Calculated properties

With r²SCAN, we obtain for Tl-1212 TlSr2CaCu2O7 a 6s orbital population per Tl atom (occupied states) of 1.0, an occupied Tl 6s band center relative to the Fermi level of -5.32 eV, a 6p orbital population per Tl atom (occupied states) of 0.8, an occupied Tl 6p band center relative to the Fermi level of -2.60 eV, a 3d orbital population per Cu atom (occupied states) of 9.1 and an occupied Cu 3d band center relative to the Fermi level of -2.94 eV.

With r²SCAN, we obtain for Ti3TaN2 in Cmcm a Drude plasma frequency of 4.07 eV, a Fermi velocity v_F (rms) of 4.47 ×10⁵ m/s, a ρ_0 × λ of 13.5 ×10⁻¹⁶ Ω m², a min. plasma freq. of 3.07 eV, a maximum plasma frequency of 5.44 eV and a figure of merit ρλ along the optimal transport axis of 7.46 ×10⁻¹⁶ Ω m².

Calculations on tetragonal Co-Rh compound Co3Rh4 in No. 139 with r²SCAN yield a mean atomic volume of 12.8 A^3/atom.

Calculations on orthorhombic cesium gadolinium manganese telluride (CsGdMnTe3) in No. 63 with r²SCAN+rVV10 yield a Gd NQCC (absolute value) of 149 MHz, a max. NQR freq. (Gd) of 74.5 MHz, a V_zz at the Mn nucleus of -2.48 ×10²¹ V/m², a Mn quadrupolar asymmetry parameter η_Q of 0.07, a Mn NQCC (absolute value) of 19.8 MHz and a max. NQR freq. (Mn) of 5.94 MHz.

With r²SCAN+rVV10, we obtain for monoclinic C11H12O3 in No. 4 an effective mass of holes normal to the (100) plane of 7.9 m_e.

Calculations on rhombohedral manganese gold carbide (Mn2AuC) in No. 166 with r²SCAN yield a Fermi-level DOS projected onto Mn 3d orbitals (per eV per Mn atom) of 0.47, a Fermi-level DOS projected onto Au 5d orbitals (per eV per Au atom) of 0.077 and a Fermi-level DOS projected onto C 2p orbitals (per eV per C atom) of 0.059.

With r²SCAN+rVV10, we obtain for monoclinic CH5O3P in No. 14 an electron DOS effective mass of 0.54 m_e, a conduction-band effective DOS at 300 K of 1e+19 per cm³, an energy separation to the next conduction band of 0.67 eV, a hole effective mass m_p* of 16 m_e, a hole density-of-states effective mass of 10 m_e and an effective density of states in the valence band at 300 K of 8e+20 per cm³.

With r²SCAN, we obtain for monoclinic La-Ru-Ag compound La4Ru2Ag in No. 9 a ΔH_f of -0.27 eV atom⁻¹.

Calculations on rhombohedral Sc8CP3S3 in No. 166 with r²SCAN yield a wavelength at the reflectance minimum of 650 nm and a reflectance at the dip of 19 %.

With r²SCAN, we obtain for hexagonal Ti6Sb2P in No. 189 a N(E_F) with SOC of 0.90 per eV per atom.

With r²SCAN, we obtain for La3Zn2Ge3 in Cmcm a closest Zn–Ge contact distance of 2.56 Å and a closest La–Ge contact distance of 3.04 Å.

Calculations on anti-bixbyite magnesium nitride with r²SCAN shifted to the HSE06 gap yield a direct absorption onset at α = 10 μm⁻¹ of 3.65 eV, a direct absorption coefficient at 589 nm of 0.00 per μm and an ideal PCE at 0.5 μm absorber thickness (direct transitions only) of 7.6 %.